Calculated properties

1. Zn₃SeTe₂ in P6₃mc, (10-10) surface plane, 10.9 Å thick film: r2SCAN E_vac − E_VBM 5.40 eV
2. Au₅Cu in P4/mmm, (110) surface plane, 4.0 Å thick film: EAM (force field) E_surf 1.47 J m-2
3. TiVAl₂, slab cut parallel to the (100) plane, approximately 8 Å in thickness, {110}-oriented in the parent tetragonal frame, indium in place of the outermost aluminum: PBEsol work function 4.25 eV
4. Pd₈Al₂Sb in C2/m, (110) surface plane, 11.6 Å thick film: SG4 mean density of states in a window of roughly ±0.2 eV centred on EF 0.416 states/eV per atom
5. sodium copper trifluoride in Pnma: HSE12s (remark: doubtful) average electron effective mass 2.68 m₀
6. TiNi4Cu in F-43m: PBEsol mean density of states in a window of roughly ±0.4 eV centred on EF 0.743 states/eV per atom
7. Hf₂FeNi₆ in C2/m: r2SCAN mean density of states in a window of roughly ±0.4 eV centred on EF 0.748 states/eV per atom, DOS spin polarization near EF -30.23 %, largest on-site spin moment 2.740 μ_B
8. magnesium orthosilicate in Fddd: HSE06 calculated band gap 6.02 eV [experiment: Mg2SiO4 (forsterite, Pnma): band gap = 8.7 eV (300 K, normal-incidence specular reflectance)]
9. Ca₄Ru₄BC₃ in I4mm: PBEsol heat of formation -0.04 eV atom⁻¹
10. PtNi₅Al₆ in Pmmm: r2SCAN mean density of states in a window of roughly ±0.4 eV centred on EF 0.414 states/eV per atom
11. Ni₄CuIn in F-43m, neutral In-on-Ni antisite defect, simulation box of 24 atoms: r2SCAN (remark: not the ground state; doubtful) mean density of states in a window of roughly ±0.4 eV centred on EF 0.905 states/eV per atom
12. Cu₃AgP₄Se₄ in Pm: HSE06 mean density of states in a window of roughly ±0.4 eV centred on EF 0.080 states/eV per atom